{"formula": "TiSi3O8", "sg": "R-3m", "case": "ordering with R3m symmetry, 12% of pairs unlike", "xc": "PBEsol+U", "remark": "doubtful: it includes the strain energy of another functional's geometry", "energy per atom referenced to the R3m-ordered phase with 50% unlike pairs [meV per atom]": 14.86}